First-principles data

r2SCAN+rVV10 with HSE06 band edges gives C on As's site in luzonite-type In3GaAs4 [P-43m] (in the growth that favours it most) a formation energy with Fermi level at valence band top (charge 0) of 2.67 eV and a formation energy with Fermi level at valence band top (charge -1) of 2.69 eV.
r2SCAN with HSE06 band edges gives Ta on W's site in W2O3(PO4)2 [Pnma] (site 4c at 0.2 0.25 0.6) a zero phonon line (electron capture at charge 0) of 2.26 eV, a relaxation energy (electron capture at charge 0) of 1.70 eV, a mean phonon energy (electron capture at charge 0) of 71 meV, a lower bound on the Huang Rhys factor (electron capture at charge 0) of 23.9 and a classical barrier to nonradiative capture (electron capture at charge 0) of 0.05 eV.
HSE06 predicts that a Va_{Bi} center in Bi3SbSe6 [No. 11] (reduced coordinates (0.42, 0.25, 0.85), position 2e) has a transition level above valence band (+3/+1) of 0.29 eV, a transition level below conduction band (+3/+1) of 0.87 eV, a transition level above valence band (+1/-3) of 0.63 eV and a transition level below conduction band (+1/-3) of 0.53 eV.
r2SCAN with HSE06 band edges gives a Zn_{Al} center in AlZn2CuSe4 [No. 121] (under the most favorable growth conditions for the defect) a formation energy with Fermi level in mid gap of -0.01 eV.
r2SCAN gives the O_{i}–F_{O} center in corundum (aluminium oxide) (remark: the host may rearrange around F_O–O_i(+2); the host may rearrange around F_O–O_i(+1)) a transition level above valence band (+2/+1) of 0.24 eV.
DD-RSH-CAM predicts that a Va_{Se} center in ZnMgSe2 [No. 115] has a transition level above valence band (+2/0) of 2.21 eV, a transition level below conduction band (+2/0) of 1.52 eV, a transition level above valence band (0/-1) of 3.43 eV and a transition level below conduction band (0/-1) of 0.29 eV.
r2SCAN with HSE06 band edges predicts that a Va_{Si} center in chalcopyrite cadmium silicon diphosphide has a zero phonon line (electron capture at charge +2) of 1.36 eV, a relaxation energy (electron capture at charge +2) of 0.47 eV, a mean phonon energy (electron capture at charge +2) of 22 meV, a lower bound on the Huang Rhys factor (electron capture at charge +2) of 21.3, a classical barrier to nonradiative capture (electron capture at charge +2) of 0.43 eV and an emission peak if radiative (electron capture at charge +2) of 0.90 eV.
r2SCAN with HSE06 band edges predicts that a Va_{Bi} center in Bi2BaO6 [No. 162] (host decomposition products as atomic reservoirs) has a formation energy with Fermi level in mid gap of 2.67 eV.
r2SCAN with HSE06 band edges gives a F_{O} center in Sr2ZnSi2O7 (distrontium zinc disilicate) [No. 113] (reduced coordinates (0.36, 0.86, 0.74), position 4e) a zero phonon line (hole capture at charge -1) of 4.45 eV, a relaxation energy (hole capture at charge -1) of 1.68 eV, a mean phonon energy (hole capture at charge -1) of 62 meV, a lower bound on the Huang Rhys factor (hole capture at charge -1) of 26.9, a classical barrier to nonradiative capture (hole capture at charge -1) of 1.15 eV and an emission peak if radiative (hole capture at charge -1) of 2.78 eV.
r2SCAN+rVV10 with HSE06 band edges predicts that Cl on S's site in galena (PbS) [Fm-3m] (remark: further charges may be stable) has a transition level above valence band (+1/0) of 0.80 eV and a transition level below conduction band (+1/0) of 0.00 eV.
r2SCAN gives the (021) surface of MnCo2 [Cmcm] (ending in Mn over Co) an outer atoms move out from slab middle (Mn) of 0.04 Å.
r2SCAN with HSE06 band edges gives a Va_{F} center in Mg3BO3F3 [No. 176] (under the most favorable growth conditions for the defect) a formation energy with Fermi level at valence band top (charge +1) of -3.18 eV, a formation energy with Fermi level at valence band top (charge 0) of 1.94 eV and a formation energy with Fermi level at valence band top (charge -1) of 8.48 eV.
r2SCAN+U gives weberite-type GaNiAg2F7 a calculated band gap of 2.07 eV.
r2SCAN predicts that a (10-11) slab of Pt2YB [No. 180] (outermost layer a half layer of Y, subsurface YPt) has an outer atoms move out from slab middle (Y) of -0.23 Å.
r2SCAN with HSE06 band edges predicts that a Cr_{Al} center in monoclinic strontium monoaluminate (Wyckoff site 2a, x = 0.22, y = 0.32, z = 0.71) has a transition level above valence band (+3/+2) of 0.17 eV, a transition level below conduction band (+3/+2) of 5.79 eV, a transition level above valence band (+2/+1) of 1.33 eV, a transition level below conduction band (+2/+1) of 4.63 eV, a transition level above valence band (+1/0) of 3.70 eV and a transition level below conduction band (+1/0) of 2.25 eV.
HSE06 predicts that a random substitutional alloy of La0.042Bi1.958S3 [No. 62] has a gaps to the conduction edge at other points (near k = (0, 0.26, 0)) of 2.19 eV.